Computed values

La-Au-Al-Sn compound La3AuAl3Sn2 (P-62m) | r²SCAN | unscreened Drude plasma energy: 2.89 eV | minimum principal-axis bare plasma energy ħω_p,min: 2.38 eV | ħω of the lowest plasmon: 13.02 eV | localized surface plasmon resonance quality factor −ε1/ε2 at 633 nm: 0.02 | total solar absorptance of an opaque surface: 43 % | visible light transmission (VLT) through a 10 nm film: 20 %
FeB-type YPt (Pnma) | r²SCAN | unscreened Drude plasma energy: 3.87 eV | minimum principal-axis bare plasma energy ħω_p,min: 3.13 eV | ħω of the lowest plasmon: 12.60 eV | total solar absorptance of an opaque surface: 45 % | visible light transmission (VLT) through a 10 nm film: 33 % | width of the photon-energy range with hyperbolic dispersion: 0.00 eV
Y3Rh2Au (P4/mmm) | r²SCAN | unscreened Drude plasma energy: 5.24 eV | minimum principal-axis bare plasma energy ħω_p,min: 5.18 eV | ħω of the lowest plasmon: 11.49 eV | localized surface plasmon resonance quality factor −ε1/ε2 at 633 nm: 0.66 | total solar absorptance of an opaque surface: 39 % | visible light transmission (VLT) through a 10 nm film: 49 %
Mg-Cu-Ga compound Mg3CuGa12 (P4/mmm) | r²SCAN | unscreened Drude plasma energy: 8.75 eV | minimum principal-axis bare plasma energy ħω_p,min: 7.96 eV | ħω of the lowest plasmon: 13.75 eV | localized surface plasmon resonance quality factor −ε1/ε2 at 633 nm: 2.4 | total solar absorptance of an opaque surface: 12 % | visible light transmission (VLT) through a 10 nm film: 11 %
strontium palladium tin silicide SrPdSnSi2 (I4mm) | r²SCAN | unscreened Drude plasma energy: 5.31 eV | minimum principal-axis bare plasma energy ħω_p,min: 4.06 eV | ħω of the lowest plasmon: 14.36 eV | total solar absorptance of an opaque surface: 41 % | visible light transmission (VLT) through a 10 nm film: 27 % | width of the photon-energy range with hyperbolic dispersion: 0.00 eV
Sc2NiAl (Pmm2) | r²SCAN | unscreened Drude plasma energy: 3.57 eV | minimum principal-axis bare plasma energy ħω_p,min: 2.20 eV | ħω of the lowest plasmon: 13.94 eV | total solar absorptance of an opaque surface: 46 % | visible light transmission (VLT) through a 10 nm film: 26 % | width of the photon-energy range with hyperbolic dispersion: 0.00 eV
Ca-Mg-Ag-Zn compound CaMgAgZn2 (Imm2) | r²SCAN | unscreened Drude plasma energy: 6.71 eV | minimum principal-axis bare plasma energy ħω_p,min: 6.61 eV | ħω of the lowest plasmon: 10.74 eV | localized surface plasmon resonance quality factor −ε1/ε2 at 633 nm: 3.0 | total solar absorptance of an opaque surface: 20 % | visible light transmission (VLT) through a 10 nm film: 43 %
Y-Pt-Zn compound YPt2Zn (R-3m) | r²SCAN | unscreened Drude plasma energy: 5.30 eV | minimum principal-axis bare plasma energy ħω_p,min: 3.89 eV | ħω of the lowest plasmon: 12.40 eV | localized surface plasmon resonance quality factor −ε1/ε2 at 633 nm: 0.41 | total solar absorptance of an opaque surface: 36 % | visible light transmission (VLT) through a 10 nm film: 30 %
Ca-Y-Au-Sn compound CaYAuSn (F-43m) | r²SCAN | unscreened Drude plasma energy: 3.35 eV | ħω of the lowest plasmon: 11.72 eV | total solar absorptance of an opaque surface: 43 % | visible light transmission (VLT) through a 10 nm film: 26 % | mean imaginary part of the interband dielectric function from 800 to 2500 nm: 29
Sr-Au-Zn compound Sr2AuZn (Amm2) | r²SCAN | unscreened Drude plasma energy: 3.87 eV | minimum principal-axis bare plasma energy ħω_p,min: 2.95 eV | ħω of the lowest plasmon: 4.25 eV | transparency bandwidth above the plasmon resonance: 0.00 eV | localized surface plasmon resonance quality factor −ε1/ε2 at 633 nm: 1.3 | total solar absorptance of an opaque surface: 33 %
Pd8SbAs2 (C2/m) | r²SCAN | unscreened Drude plasma energy: 4.04 eV | minimum principal-axis bare plasma energy ħω_p,min: 3.52 eV | ħω of the lowest plasmon: 15.05 eV | localized surface plasmon resonance quality factor −ε1/ε2 at 633 nm: 0.32 | total solar absorptance of an opaque surface: 41 % | visible light transmission (VLT) through a 10 nm film: 30 %
yttrium nickel copper silicide Y2Ni3CuSi4 (P-4m2) | r²SCAN | unscreened Drude plasma energy: 5.21 eV | minimum principal-axis bare plasma energy ħω_p,min: 4.37 eV | ħω of the lowest plasmon: 17.22 eV | localized surface plasmon resonance quality factor −ε1/ε2 at 633 nm: 0.11 | total solar absorptance of an opaque surface: 42 % | visible light transmission (VLT) through a 10 nm film: 38 %
Ca2Cu5Al5 (Pmmm) | r²SCAN | unscreened Drude plasma energy: 5.21 eV | minimum principal-axis bare plasma energy ħω_p,min: 4.85 eV | ħω of the lowest plasmon: 14.23 eV | localized surface plasmon resonance quality factor −ε1/ε2 at 633 nm: 0.03 | total solar absorptance of an opaque surface: 35 % | visible light transmission (VLT) through a 10 nm film: 23 %
LaCu12Be (Fm-3c) | r²SCAN | unscreened Drude plasma energy: 4.83 eV | ħω of the lowest plasmon: 11.45 eV | localized surface plasmon resonance quality factor −ε1/ε2 at 633 nm: 1.1 | total solar absorptance of an opaque surface: 26 % | visible light transmission (VLT) through a 10 nm film: 30 % | mean imaginary part of the interband dielectric function from 800 to 2500 nm: 49
Sc3Ni8Ga4 (Fm-3m) | r²SCAN | unscreened Drude plasma energy: 3.21 eV | ħω of the lowest plasmon: 14.55 eV | localized surface plasmon resonance quality factor −ε1/ε2 at 633 nm: 0.42 | total solar absorptance of an opaque surface: 36 % | visible light transmission (VLT) through a 10 nm film: 29 % | mean imaginary part of the interband dielectric function from 800 to 2500 nm: 44
PtAgSb (F-43m) | r²SCAN | unscreened Drude plasma energy: 6.82 eV | ħω of the lowest plasmon: 13.10 eV | localized surface plasmon resonance quality factor −ε1/ε2 at 633 nm: 1.8 | total solar absorptance of an opaque surface: 32 % | visible light transmission (VLT) through a 10 nm film: 62 % | mean imaginary part of the interband dielectric function from 800 to 2500 nm: 24
GdAl2 (Fd-3m) | r²SCAN | unscreened Drude plasma energy: 3.73 eV | ħω of the lowest plasmon: 14.49 eV | localized surface plasmon resonance quality factor −ε1/ε2 at 633 nm: 0.13 | total solar absorptance of an opaque surface: 41 % | visible light transmission (VLT) through a 10 nm film: 20 % | mean imaginary part of the interband dielectric function from 800 to 2500 nm: 39
Ta-Sn compound TaSn (P213) | r²SCAN | unscreened Drude plasma energy: 3.79 eV | ħω of the lowest plasmon: 17.85 eV | total solar absorptance of an opaque surface: 49 % | visible light transmission (VLT) through a 10 nm film: 27 % | mean imaginary part of the interband dielectric function from 800 to 2500 nm: 28
Zr3PdPt2ZnIn2 (Amm2) | r²SCAN | unscreened Drude plasma energy: 3.03 eV | minimum principal-axis bare plasma energy ħω_p,min: 0.96 eV | ħω of the lowest plasmon: 13.10 eV | total solar absorptance of an opaque surface: 45 % | visible light transmission (VLT) through a 10 nm film: 18 % | width of the photon-energy range with hyperbolic dispersion: 0.39 eV
Ca2Ni4GeSi3 (P-4m2) | r²SCAN | unscreened Drude plasma energy: 5.05 eV | minimum principal-axis bare plasma energy ħω_p,min: 3.69 eV | ħω of the lowest plasmon: 16.48 eV | localized surface plasmon resonance quality factor −ε1/ε2 at 633 nm: 0.80 | total solar absorptance of an opaque surface: 35 % | visible light transmission (VLT) through a 10 nm film: 41 %
Rh10GeAs4 (R-3m) | r²SCAN | unscreened Drude plasma energy: 6.16 eV | minimum principal-axis bare plasma energy ħω_p,min: 5.93 eV | ħω of the lowest plasmon: 21.82 eV | total solar absorptance of an opaque surface: 40 % | visible light transmission (VLT) through a 10 nm film: 28 % | width of the photon-energy range with hyperbolic dispersion: 0.00 eV
YbMo2Al4 (I4/mmm) | r²SCAN | unscreened Drude plasma energy: 3.08 eV | minimum principal-axis bare plasma energy ħω_p,min: 2.92 eV | ħω of the lowest plasmon: 17.54 eV | total solar absorptance of an opaque surface: 47 % | visible light transmission (VLT) through a 10 nm film: 27 % | width of the photon-energy range with hyperbolic dispersion: 0.00 eV
Ca3NiPt8 (R-3m) | r²SCAN | unscreened Drude plasma energy: 3.63 eV | minimum principal-axis bare plasma energy ħω_p,min: 2.30 eV | localized surface plasmon resonance quality factor −ε1/ε2 at 633 nm: 0.50 | total solar absorptance of an opaque surface: 35 % | visible light transmission (VLT) through a 10 nm film: 25 % | width of the photon-energy range with hyperbolic dispersion: 0.00 eV
barium gold gallium germanide Ba2Au6GaGe (Immm) | r²SCAN | unscreened Drude plasma energy: 4.37 eV | ħω of the lowest plasmon: 10.28 eV | localized surface plasmon resonance quality factor −ε1/ε2 at 633 nm: 0.45 | total solar absorptance of an opaque surface: 41 % | visible light transmission (VLT) through a 10 nm film: 40 % | width of the photon-energy range with hyperbolic dispersion: 0.00 eV
Sr3HgIn (Cmcm) | r²SCAN | unscreened Drude plasma energy: 2.77 eV | minimum principal-axis bare plasma energy ħω_p,min: 2.70 eV | ħω of the lowest plasmon: 9.12 eV | localized surface plasmon resonance quality factor −ε1/ε2 at 633 nm: 0.98 | total solar absorptance of an opaque surface: 35 % | visible light transmission (VLT) through a 10 nm film: 47 %
Au-In-Sn compound AuIn6Sn2 (P-62m) | r²SCAN | unscreened Drude plasma energy: 5.96 eV | ħω of the lowest plasmon: 11.70 eV | localized surface plasmon resonance quality factor −ε1/ε2 at 633 nm: 1.2 | total solar absorptance of an opaque surface: 18 % | visible light transmission (VLT) through a 10 nm film: 12 % | width of the photon-energy range with hyperbolic dispersion: 0.00 eV
lanthanum rhodium antimonide LaRh5Sb2 (Immm) | r²SCAN | unscreened Drude plasma energy: 3.58 eV | minimum principal-axis bare plasma energy ħω_p,min: 3.23 eV | ħω of the lowest plasmon: 13.77 eV | localized surface plasmon resonance quality factor −ε1/ε2 at 633 nm: 0.17 | total solar absorptance of an opaque surface: 40 % | visible light transmission (VLT) through a 10 nm film: 22 %
Ti4ZnC2 (Cmcm) | r²SCAN | unscreened Drude plasma energy: 3.13 eV | minimum principal-axis bare plasma energy ħω_p,min: 2.31 eV | ħω of the lowest plasmon: 16.31 eV | total solar absorptance of an opaque surface: 50 % | visible light transmission (VLT) through a 10 nm film: 29 % | width of the photon-energy range with hyperbolic dispersion: 0.00 eV
Sr-Ag-Ga compound SrAg6Ga2 (P4/mmm) | r²SCAN | unscreened Drude plasma energy: 5.60 eV | minimum principal-axis bare plasma energy ħω_p,min: 4.95 eV | ħω of the lowest plasmon: 7.88 eV | localized surface plasmon resonance quality factor −ε1/ε2 at 633 nm: 1.4 | total solar absorptance of an opaque surface: 23 % | visible light transmission (VLT) through a 10 nm film: 35 %
Sr-Pd compound Sr4Pd (I4/mmm) | r²SCAN+rVV10 | unscreened Drude plasma energy: 2.45 eV | minimum principal-axis bare plasma energy ħω_p,min: 2.29 eV | ħω of the lowest plasmon: 4.62 eV | transparency bandwidth above the plasmon resonance: 0.00 eV | localized surface plasmon resonance quality factor −ε1/ε2 at 633 nm: 1.2 | total solar absorptance of an opaque surface: 35 %
calcium lanthanum germanide Ca2LaGe4 (Immm) | r²SCAN | unscreened Drude plasma energy: 3.58 eV | minimum principal-axis bare plasma energy ħω_p,min: 2.88 eV | ħω of the lowest plasmon: 13.67 eV | total solar absorptance of an opaque surface: 52 % | visible light transmission (VLT) through a 10 nm film: 36 % | width of the photon-energy range with hyperbolic dispersion: 0.00 eV
palladium silver arsenide Pd2AgAs (P4/mmm) | r²SCAN | unscreened Drude plasma energy: 5.68 eV | minimum principal-axis bare plasma energy ħω_p,min: 5.15 eV | ħω of the lowest plasmon: 15.93 eV | localized surface plasmon resonance quality factor −ε1/ε2 at 633 nm: 0.53 | total solar absorptance of an opaque surface: 35 % | visible light transmission (VLT) through a 10 nm film: 27 %